Crystal, Space group, Case, expt., Method, Remark, Result
PbSi₂N₄, No. 9, -, -, revPBE+D3(BJ), -, mh* (harmonic average over directions) 1.264 m₀
HfSi2N4, R3m, on the lattice of GeSi2N4, -, DFT-LDA, -, mh* (harmonic average over directions) 0.940 m₀
GeSi5C6, P3m1, on the lattice of SnSi5C6, -, GFN1-xTB (tight binding), -, mh* (harmonic average over directions) 0.949 m₀
MgZn₂Se₃, No. 44, +3% uniaxial strain parallel to [001], -, RPBE, -, mh* (harmonic average over directions) 0.328 m₀; E_strain 2.873 meV per atom; applied uniaxial stress (σ > 0 for tension) 1.234 GPa
Hg₂SO₄, No. 13, "-3% equibiaxial strain in (001), other strain components zero", -, r²SCAN+D3(BJ), -, mh* (harmonic average over directions) 0.508 m₀; E_strain 13.33 meV per atom; mean in-plane stress (negative in compression) -3.994 GPa
AlSb, -, -1% uniaxial strain parallel to [111], "unstrained AlSb (zincblende, F-43m): hole mass 0.4 m_e (300 K)", PBE+D3, -, mh* (harmonic average over directions) 0.180 m₀
YBi2O4Cl, P4/mmm, -, -, GGA-PBE, -, mh* (harmonic average over directions) 0.937 m₀; arithmetic mean of the Voigt and Reuss shear moduli 33.49 GPa; Young's modulus (Voigt–Reuss–Hill average) 86.11 GPa; elastic stiffness coefficient c11 161.8 GPa; elastic stiffness coefficient c12 84.17 GPa
Ge3Sn3N8, Pm, -, -, r²SCAN, doubtful, mh* (harmonic average over directions) 2.431 m₀